Simulation summary

rev-vdW-DF2 predicts that trigonal CoSO (P3m1) (remark: doubtful) has a DOS near EF (about ±0.4 eV) of 0.897 states/eV per atom.

DFT (PBE) predicts that N substituting for O (next to 1 Cu and 1 La) in SrLaCuO4 (I4mm) (25% N) has a DOS near EF (about ±0.4 eV) of 0.492 states/eV per atom.

PBE+D3(BJ) predicts that a neutral Ti vacancy in 1T-TiS2 (27-site supercell) (remark: doubtful: the cell, or its vacuum, may be too small for this result) has a DOS near EF (about ±0.4 eV) of 0.141 states/eV per atom.

DFT (PBE) gives Ti-site Pb (next to 2 C and 4 N) in orthorhombic Ti2CN (Pmmn) (x_Pb = 25%) a DOS near EF (about ±0.4 eV) of 0.369 states/eV per atom.

DFT (PBEsol) predicts that trigonal Pt2Ga3 (P-3m1) has a DOS near EF (about ±0.4 eV) of 0.221 states/eV per atom.

DFT (r2SCAN) predicts that a neutral O interstitial in BaFe2Al9 (P6/mmm) (24-atom cell) has a DOS near EF (about ±0.4 eV) of 0.426 states/eV per atom.

DFT (PBEsol) gives Pt5CdP (P4/mmm) a DOS near EF (about ±0.4 eV) of 0.416 states/eV per atom.

SCAN predicts that rhombohedral CoCuSi4 (R-3m) (+4.5% biaxial strain in the (0001) plane ({111} of the parent cubic lattice)) has a DOS near EF (about ±0.4 eV) of 0.308 states/eV per atom.

DFT (PBE) predicts that Ni-site Ag (next to 1 Ge, 6 Ni and 6 Si) in rhombohedral Ni4GeSi3 (R3) (1/16 substitution) has a DOS near EF (about ±0.4 eV) of 0.439 states/eV per atom.

DFT (PBE) predicts that SiSn (R3m) has a DOS near EF (about ±0.4 eV) of 0.119 states/eV per atom.

DFT (r2SCAN) predicts that Se-site As in orthorhombic Cu2Se (Cmcm) (x_As = 6.25%) has a DOS near EF (about ±0.4 eV) of 0.089 states/eV per atom.

PBE+D3(BJ) predicts that Si-site Ga (site 4 of 4) in trigonal SnSi4C3Ge2 (P3m1) (x_Ga = 25%) has a DOS near EF (about ±0.4 eV) of 0.141 states/eV per atom.

DFT (PBEsol) predicts that hexagonal Na6HgSb (P-6m2) has a DOS near EF (about ±0.4 eV) of 0.370 states/eV per atom.

rev-vdW-DF2 gives Br substituting for Te (next to 6 Ge) in Ge2SbGaTe5 (P3m1) (20% Br) (remark: doubtful: the average over energy may be far from the value at the Fermi level itself, and can even change the other way) a DOS near EF (about ±0.4 eV) of 0.236 states/eV per atom.

DFT (r2SCAN) predicts that Ti-site Pb (site 2 of 2) in orthorhombic Ti2HfCN2 (Imm2) (1/10 substitution) has a DOS near EF (about ±0.4 eV) of 0.338 states/eV per atom.

DFT (PBE) gives Se substituting for Br in Ti2PBr (P-6m2) (under +2% of biaxial strain in the (0001) plane (on the ordered crystal's own axes), 11.1% Se) a DOS near EF (about ±0.4 eV) of 0.876 states/eV per atom.

DFT-LDA predicts that Bi-site Sn in hexagonal Th5Bi3 (P6_3/mcm) (x_Sn = 16.7%) has a DOS near EF (about ±0.4 eV) of 1.204 states/eV per atom.

DFT-LDA predicts that a neutral In-on-Ga antisite in trigonal In2GaSb3 (P3m1) (24-site supercell) (remark: doubtful) has a DOS near EF (about ±0.4 eV) of 0.046 states/eV per atom.

DFT (r2SCAN) gives Co-site Ni (4-fold site) in cubic Co3S4 (Fd-3m) (x_Ni = 16.7%) a DOS near EF (about ±0.4 eV) of 0.564 states/eV per atom.

vdW-DF2 predicts that tetragonal FeNi6In (P4/mmm) has a DOS near EF (about ±0.4 eV) of 0.774 states/eV per atom, an electron spin polarization in an energy window around EF of -38.02 % and a largest local magnetic moment (spin contribution) of 2.744 Bohr magnetons.

optB88-vdW gives In-site W in B1 InN (1/16 substitution) (remark: doubtful) a DOS near EF (about ±0.4 eV) of 0.243 states/eV per atom.

DFT (r2SCAN) gives TaTi3O8 (Pmmm) a DOS near EF (about ±0.4 eV) of 0.505 states/eV per atom.

vdW-DF-cx gives trigonal Pt3SSe5 (P3m1) a DOS near EF (about ±0.4 eV) of 0.242 states/eV per atom.

DFT (PBE) gives a neutral N vacancy (next to 3 Mo and 3 W) in hexagonal WMo3N4 (P-6m2) (32-site supercell) a DOS near EF (about ±0.4 eV) of 0.440 states/eV per atom.

DFT (r2SCAN) predicts that trigonal Si2CGe (P3m1) has a DOS near EF (about ±0.4 eV) of 0.145 states/eV per atom.

DFT (PBE) predicts that Si-site Ga in rhombohedral AlTaCSi (R3m) (1/7 substitution) has a DOS near EF (about ±0.4 eV) of 0.280 states/eV per atom.

DFT-LDA gives Sb-site Pb in tetragonal Nb3Sb (P4_2/mmc) (25% Pb doping, -2.4% biaxial strain in the (001) plane) (remark: doubtful) a DOS near EF (about ±0.4 eV) of 0.654 states/eV per atom.

WC predicts that tetragonal LaPd2Si2 (I4/mmm) (+1.5% biaxial strain in the (001) plane) has a DOS near EF (about ±0.4 eV) of 0.535 states/eV per atom.

SCAN gives Sr2Co2O5 (P4/mmm) (remark: doubtful) a DOS near EF (about ±0.4 eV) of 0.348 states/eV per atom and an electron spin polarization in an energy window around EF of -75.65 %.

PW91 gives a neutral N vacancy (site 3 of 4) in trigonal WMoN2 (P3m1) (32-site supercell) a DOS near EF (about ±0.4 eV) of 0.372 states/eV per atom.

r2SCAN+rVV10 gives Co substituting for Os in ThOs2Si2 (I4/mmm) (1 in 10) a DOS near EF (about ±0.4 eV) of 0.429 states/eV per atom.

DFT (r2SCAN) predicts that Si-site As in cubic MoNiSi (F-43m) (1/8 substitution) has a DOS near EF (about ±0.4 eV) of 0.620 states/eV per atom, an electron spin polarization in an energy window around EF of 33.21 %, a total magnetization of the cell of 15.02 Bohr magnetons and a largest local magnetic moment (spin contribution) of 1.472 Bohr magnetons.